Simulation summary

optB88-vdW//rev-vdW-DF2 gives the surface reaction CH2CCHCH(ads) + O(ads) → CHCHCCH(ads) + OH(ads) on Ru(10-15) (remark: the same calculation in rev-vdW-DF2 missed its lab check) an activation barrier from the separately adsorbed reactants of 1.39 eV.
rev-vdW-DF2 predicts that acac adsorbed on Si-terminated NiSi2(111) (acac: acetylacetonate) (remark: this method missed its lab check) has a formation energy (against CH4(g), H2O(g) and H2(g)) of 4.03 eV.
r2SCAN+rVV10 gives initially pristine wurtzite ZnO(10-10) with HCl adsorbed at 6.0 nm⁻² (surface unit cell of 1.34 nm²) a mean Bader charge before the modification (surface O bonded to 1 H of the added atoms) of -1.24 e, a mean Bader charge after the modification (surface O bonded to 1 H of the added atoms) of -1.26 e, a mean length of the intact back bonds to Zn before the modification (surface O bonded to 1 H of the added atoms) of 1.885 Å and a mean length of the intact back bonds to Zn after the modification (surface O bonded to 1 H of the added atoms) of 2.031 Å.
PBE0-D3(BJ) predicts that the gas-phase reaction Co(CO)2(NO)(NCMe) → Co(CO)(NO)(NCMe) + CO (NCMe: acetonitrile) has a Co-C distance to the leaving ligand in the reactant of 1.802 Å, a total Wiberg-Mayer bond order to the leaving ligand of 0.73, a relaxed force constant of the bond that breaks of 228 N/m, a Bader charge on the leaving ligand in the reactant of -0.19 e and an electronic dissociation energy to unrelaxed fragments of 164 kJ/mol.
r2SCAN+rVV10 predicts that single Hf atom on S-deficient freestanding monolayer 1H-MoS2, two neighbouring S atoms removed from the top surface (adsorbed from below) has a Bader charge of Hf of 1.64 e, a Hirshfeld moment of Hf of 0.02 μB, a net spin moment of 0 μB, a shortest Hf-S distance of 2.30 Å and a shortest Hf-Mo distance of 2.61 Å.
r2SCAN+rVV10//rev-vdW-DF2 predicts that the reaction Ti(CH3CH(CH3)O)4(g) + 1/2 [AlCl3]2(g) + 7/2 H2(g) → TiAl(s) + 4 CH3CH(CH3)OH(g) + 3 HCl(g) (remark: this method missed its lab check, putting depositions too far uphill) has an electronic reaction energy of 7.35 eV, a reaction free energy with each gas at 1 bar (200 °C) of 5.94 eV, a reaction free energy with each gas at 1 bar (300 °C) of 5.58 eV and a reaction free energy with each gas at 1 bar (400 °C) of 5.25 eV.
binary-encounter-Bethe (BEB) theory on Hartree-Fock orbitals with an ωB97M-V threshold gives gaseous AlMe2Br (name: bromodimethylaluminium) (remark: not checked against measurements) a total electron-impact ionization cross section at 10 eV of 0.00301 Å², a total electron-impact ionization cross section at 12 eV of 0.465 Å², a total electron-impact ionization cross section at 15 eV of 2.02 Å², a total electron-impact ionization cross section at 20 eV of 5.40 Å², a total electron-impact ionization cross section at 30 eV of 9.54 Å² and a total electron-impact ionization cross section at 50 eV of 12.5 Å².
transition-state theory on ωB97M(2)//ωB97M-V gives the gas-phase reaction Se(vinyl)2 → SeH(vinyl) + C2H2 (remark: not checked against measurements) a log10 of the high-pressure rate constant in s⁻¹ (200 °C) of -22.8, a log10 of the high-pressure rate constant in s⁻¹ (300 °C) of -16.4 and a log10 of the high-pressure rate constant in s⁻¹ (400 °C) of -11.9.
BEEF-vdW on rev-vdW-DF2 geometries gives an ordered monolayer of the phosphonic acid C18H39O3P (R-PO(OH)2 → RPO3H* + ½ H2, R = octadecyl) on bare Au(111) surface (Γ = 4.58 molecules nm⁻², 1/cell) (remark: not checked against measurements; without the herringbone reconstruction) a reaction energy per molecule (from the uncoated surface and the gas, negative if favourable) of -1.07 eV and a work function of the uncoated surface of 5.33 eV.
r2SCAN+rVV10 on rev-vdW-DF2 geometries gives an ordered monolayer of the carboxylic acid C11H5F17O2 (R-COOH → RCOO* + ½ H2, R = 1H,1H,2H,2H-perfluorodecyl) on bare Mo(110) surface (Γ = 2.86 molecules nm⁻², 1/cell) (remark: not checked against measurements; a carboxylate has bent over, and binds through its carbon too) a reaction energy per molecule (from the uncoated surface and the gas, negative if favourable) of -3.19 eV.
binary-encounter-Bethe (BEB) theory on Hartree-Fock orbitals with an ωB97M-V threshold gives gaseous Al(EtCp)Me (name: (ethylcyclopentadienyl)(methyl)aluminium) (remark: not checked against measurements) a total electron-impact ionization cross section at 8 eV of 0.684 Å², a total electron-impact ionization cross section at 10 eV of 1.52 Å², a total electron-impact ionization cross section at 12 eV of 2.73 Å², a total electron-impact ionization cross section at 15 eV of 4.83 Å², a total electron-impact ionization cross section at 20 eV of 9.52 Å² and a total electron-impact ionization cross section at 30 eV of 16.3 Å².
HSE06 on r2SCAN geometries predicts that an O atom (bonded to 3 In and 1 Ga; 3.37 Å from the defect) at an O vacancy holding one H (charge -1; as H on metal; the missing O was bonded to 2 In and 1 Zn; nearest metals In at 1.4 Å, In at 2.4 Å, Zn at 2.6 Å, Ga at 3.1 Å and In at 3.7 Å) in a-InGaZnO4 at a low density of 4.75 g/cm³ (remark: such values missed their lab check; a learned potential made the glass; metals trap two of the electrons, and in HSE06 such forms are almost never as stable as charge +1) has a quadrupole coupling C_Q of ¹⁷O of 2.53 MHz.
r2SCAN+rVV10 gives CaZrO3 perovskite ((001) epilayer with -1% biaxial strain, sp. gr. P21/m, pseudocubic a ≤ b) (remark: not checked against measurements) a lattice constant a of 3.959 Å, a lattice constant b of 3.959 Å, a lattice constant c of 4.030 Å, a volume per formula unit of 63.14 Å³, a mean bond angle at the anions that join octahedra of 144.5 degrees and a largest deviation of a cell angle from 90° of 2.0 degrees.
HSE06 (partly with r2SCAN force constants) + T-matrix and Boltzmann transport predicts that As on O's site in MgO [Fm-3m] (neutral, 1 unpaired electron) (remark: the same calculation in r2SCAN missed its lab check; leaves out scattering by the defect's spin or reorientation) has a threshold defect concentration (lowering the lattice thermal conductivity at 300 K by 10%) of 1.1e+19 cm⁻³ and a threshold defect concentration (lowering the lattice thermal conductivity at 300 K by 50%) of 1.8e+20 cm⁻³.
r2SCAN+rVV10 predicts that bis(ethylcyclopentadienyl)ruthenium adsorbed on a full inhibitor layer of (3-aminopropyl)triethoxysilane (bound by APTES + H* → SiC7H18NO2* + C2H6O; 1.4 per nm²), less one molecule per cell, on amorphous SiO2 with 4.1 OH per nm² (1.45 nm² cell) (remark: one patch of a glass that a learned potential made; the slab has a lower form) has a shortest distance from the molecule's Ru to the surface's H of 2.58 Å, a height of the precursor's Ru above the undisturbed layer's top heavy atom of -0.9 Å and a net Bader charge of the adsorbed molecule of 0.06 e.
HISS predicts that the Rh interstitial (Rh_i) in α-aluminium oxide (total spin moment of 0 μB in the +3 charge state and 1 μB in the +2 charge state, with a metastable structure in the +2 charge state) (remark: such values missed their lab check) has a vertical emission energy if radiative (electron capture at charge +3) of 3.52 eV, a vertical photoionization energy (electron release from charge +2) of 6.92 eV, a vertical emission energy if radiative (hole capture at charge +2) of 2.53 eV and a vertical photoionization energy (hole release from charge +3) of 5.93 eV.